Within DFT-PBEsol, ScPdAuZn(110) in F4̄3m (film thickness 11.3 Å) (remark: doubtful: the k-mesh, or the interpolation on it, may be too coarse) is found to have a mean density of states in a window of roughly ±0.2 eV centred on EF of 0.586 states/eV per atom.
Within DFT-PBEsol, Na₂MgCoF₆ in R3 is found to have a net magnetic moment μ of 0.3 μ_B/atom.